Calculated properties

oxygen vacancy with N added, close to the interface between SiO2 and Si(001) (model 3), 1.8 Å into the a-SiO2 from interface 1 by DFT-r2SCAN (remark: one site in one model; one charge is only metastable; includes a wider rearrangement of the stack; the defect moves or rebonds away from this site; its depth differs with its charge; the same calculation in HSE06 missed its lab check) → transition level above valence band of Si (0/-1) 0.78 eV